orthorhombic Hf1 O6 Pb1 Sn1 Sr1 (Pmmm) by DFT (PBE) -> lattice constant a 4.157 Å, lattice constant b 5.828 Å, lattice constant c 5.838 Å, density 8.077 g/cm³, mean distance to the nearest neighbour 2.233 Å, shortest distance from O to its first shell of neighbours 2.056 Å
rhombohedral ordered Sn$_{0.2}$Si$_{0.3}$Ge$_{0.5}$ (R3m) by HSEsol -> calculated band gap 0.20 eV